PBEsol predicts that scheelite-type VLuO$_{4}$ (I4$_{1}$/a, #88) (+1% biaxial strain in the (110) plane) has a strain energy of 1.581 meV per atom and an average in-plane normal stress (+ tensile, − compressive) of 2.272 GPa.